Computed values

1. Ga3AlNP3 in P3m1, neutral Ga-on-Al antisite, 32-atom cell: DFT (r2SCAN) theoretical E<sub>gap</sub> (HOMO-LUMO) 0.000 eV
2. Pb<sub>4</sub>Sn<sub>4</sub>Se<sub>2</sub>Te<sub>3</sub>S<sub>3</sub> in C2/m, #12: hybrid DFT (HSE06) mean atomic volume 29.2 Å³ per atom
3. rhombohedral KNbO<sub>3</sub> in R3m, #160: DFT (r2SCAN) unit-cell parameter a 5.680 angstrom, lattice parameter c 6.985 angstrom
4. Al<sub>2</sub>NP(010) surface in Cm, #8, 6.9 Å film: DFT (LDA) valence band maximum below the vacuum level 5.60 eV
5. CdHg<sub>3</sub>S<sub>2</sub>Te<sub>2</sub>(11-20) surface in R3m, #160, 10.9 Å film: DFT (PBEsol) theoretical band gap 0.55 eV
6. CaLa<sub>2</sub>Cu<sub>4</sub>Si<sub>4</sub> in Immm, #71, neutral Si vacancy (V<sub>Si</sub>) (3-fold site), 33-atom cell: hybrid DFT (HSE06) DOS near E<sub>F</sub> (about ±0.4 eV) 0.338 states/eV per atom
7. AgAlSeS in I2<sub>1</sub>2<sub>1</sub>2<sub>1</sub>, #24: PET-OMat-S (machine-learned potential) enthalpy of formation -0.69 eV/atom
8. Ca<sub>2</sub>Cu<sub>3</sub>Ga(10-10) surface in P6<sub>3</sub>/mmc, #194, 9.2 Å film: r2SCAN+D3(BJ) E<sub>vac</sub> − E<sub>F</sub> 2.47 eV
9. SnI<sub>2</sub>O<sub>6</sub>F<sub>2</sub>, Cl dopant on an O site (Cl<sub>O</sub>) (site 1 of 3) in a sheet, 1 in 18: HLE16 net spin magnetization integrated over the cell 1 Bohr magnetons, largest local magnetic moment (spin contribution) 0.436 Bohr magnetons
10. Ba<sub>3</sub>Pd<sub>4</sub>Zn<sub>4</sub> in I-43m, #217: optB88-vdW DOS near E<sub>F</sub> (about ±0.4 eV) 0.570 states/eV per atom
11. MgZnSeTe in R3m, P substituting for Se, 1 in 16: PET-OMat-S (machine-learned potential) ΔE<sub>sub</sub> 1.64 eV
12. Ni<sub>10</sub>As<sub>2</sub>Te<sub>3</sub>Se in Amm2, #38: rev-vdW-DF2 theoretical band gap 0.00 eV
13. Sr2GeO4 in Fddd, (010) surface, 7.8 Å film: DFT (PBEsol) theoretical band gap 2.52 eV
14. Zr<sub>2</sub>O in P-31m, #162, neutral H at an interstitial site (H<sub>i</sub>), 27-atom cell, Zr-rich: DFT (r2SCAN) E<sub>f</sub> -0.71 eV
15. PdCu<sub>8</sub> in I4/mmm, #139: DFT (PBEsol) enthalpy of formation -0.04 eV/atom
16. Ca3Y in P4/nmm: SevenNet-l3i5 (machine-learned potential) mean atomic volume 39.6 Å³ per atom
17. NbMo<sub>2</sub>Se<sub>2</sub>Te<sub>4</sub> in P3m1, #156, neutral Te vacancy (V<sub>Te</sub>) (site 3 of 4), 36-atom cell: hybrid DFT (HSE06) (remark: doubtful: the cells may differ in a second way, such as a distortion that only some of them made, so their differences needn't come from the stated change) DOS near E<sub>F</sub> (about ±0.4 eV) 0.302 states/eV per atom
18. Zr<sub>3</sub>IrRhNiAl<sub>3</sub> in P3, #143, neutral Al-on-Zr antisite (Al<sub>Zr</sub>), 27-atom cell: DFT (r2SCAN) average outward movement of the atoms coordinating the defect site -0.065 angstrom, maximum host-atom displacement Δr<sub>max</sub> 0.189 angstrom
19. Pb2Cd6Se5Te3 in P1, neutral Se-on-Pb antisite (next to 4 Se and 1 Te), 32-atom cell: hybrid DFT (HSE06) theoretical largest gap near E<sub>F</sub> 1.359 eV, theoretical E<sub>gap</sub> (HOMO-LUMO) 1.359 eV
20. SrNiH6 in R-3m, (11-20) surface, 4.7 Å film: HSEsol+SOC theoretical band gap 3.86 eV
21. In<sub>3</sub>GaAl<sub>2</sub>As<sub>6</sub> in Cm, #8: r2SCAN+D3(BJ) (remark: doubtful: it includes the strain energy of another functional's geometry) enthalpy of formation -0.45 eV/atom
22. CaP<sub>4</sub>(010) surface in P2<sub>1</sub>/c, #14, 12.9 Å film: BLYP valence band maximum below the vacuum level 4.15 eV
23. HfPd<sub>3</sub>, film with its surfaces parallel to the (0001) planes, about 12 Å thick, with Ni for the outermost Pd: hybrid DFT (HSE06) E<sub>vac</sub> − E<sub>F</sub> 4.66 eV
24. Nowotny–Juza LiZnAs, neutral interstitial As (As<sub>i</sub>), 48-atom cell: hybrid DFT (HSE06) theoretical E<sub>gap</sub> (HOMO-LUMO) 0.397 eV, net spin magnetization integrated over the cell 1 Bohr magnetons, largest local magnetic moment (spin contribution) 0.185 Bohr magnetons
25. Cd<sub>4</sub>HgSeTe<sub>4</sub> in I-4, #82: DFT (PBEsol) bulk modulus 43 GPa
26. γ-TiAl, Ru dopant on a Ti site (Ru<sub>Ti</sub>), 1 in 16: DFT (r2SCAN) ΔE<sub>sub</sub> 0.08 eV
27. ZrPdTe<sub>4</sub> in P-3m1, #164, neutral Pd vacancy (V<sub>Pd</sub>), 24-atom cell: DFT (r2SCAN) DOS near E<sub>F</sub> (about ±0.4 eV) 0.526 states/eV per atom
28. Sc<sub>4</sub>CoZnGa<sub>2</sub> in R-3m, #166, neutral Co-on-Zn antisite (Co<sub>Zn</sub>), 32-atom cell, from the pure elements: vdW-DF-cx (remark: doubtful: it includes the strain energy of another functional's geometry) E<sub>f</sub> 0.63 eV
29. Hf3ZrSb2As2 in P3m1: HISS DOS near E<sub>F</sub> (about ±0.4 eV) 0.220 states/eV per atom
30. Ra<sub>2</sub>Si(111) surface in Fm-3m, #225, 9.3 Å film: DFT (r2SCAN) surface energy 0.31 J/m^2
31. LiTlCl4 in C2/m, sheet, 2 layers: r2SCAN+D3(BJ) theoretical smallest valence-to-conduction band gap at the same k-point 2.678 eV
32. HfTiSi<sub>4</sub>(100) surface in Pmma, #51, 9.0 Å film: hybrid DFT (HSE06) E<sub>vac</sub> − E<sub>F</sub> 4.49 eV